DFT results

DFT (PBE) run on B₃N₂P (I4̄m2) finished: calculated smallest direct gap = 1.643 eV
GW (G0W0 from LDA) run on antifluorite dirubidium telluride finished: calculated smallest direct gap = 3.398 eV
HSE06@PBE run on zinc-blende beryllium selenide (F4̄3m), -2.25% biaxial strain parallel to (001) finished: calculated smallest direct gap = 5.632 eV [observed: unstrained BeSe (zincblende, F-43m): smallest direct gap = 5.5 eV (direct gap at zone centre)]
HSE06@PBE run on GaBP₂ (P4̄m2), +3% biaxial strain parallel to (001) finished: calculated smallest direct gap = 1.407 eV